Compound; Symmetry; Case; Functional; Result; experiment
α-ZrSi; Pnma, No. 62; keeping the ZrGe lattice; DFT-LDA; D(E) averaged from about 0.2 eV below to about 0.2 eV above EF 0.262 states/eV per atom; -
SrCu2O2; I41/amd; -; PBE+D4; calculated E_gap 1.74 eV; band gap 3.3 eV (298 K)
Mo₂O₃S₃; C2/m, No. 12; P = 7.5 GPa; CHGNet 0.3.0 (machine-learned potential); cell volume per atom 18.5 Å3/atom; -
BaSr₂Ru₃O₉; P4/mmm, No. 123; uniaxially strained by -3% along [100]; MACE-MPA-0 (machine-learned potential); "E_strain 5.058 meV per atom; uniaxial stress σ (positive in tension) -4.205 GPa"; -